First-principles data

Formula	Space group	Functional	Voigt–Reuss–Hill shear modulus [GPa]	Young's modulus (Voigt–Reuss–Hill average) [GPa]	C11 [GPa]	C12 [GPa]	C13 [GPa]	C33 [GPa]
trigonal AlIn2N4Y	P3m1, #156	PET-MAD-S 1.6 (machine-learned potential)	46.74	126.1	211.3	97.92	100.5	229.3